DFT results

Within r²SCAN, a substitutional P impurity at the O site in rocksalt MgO (charge state q = 0, spin S = 1/2) is found to have a distance from P to Mg (the 6 nearest Mg) of 2.30 Å and a stretching force constant between P and Mg (the 6 nearest Mg) of 9.0 eV/Å².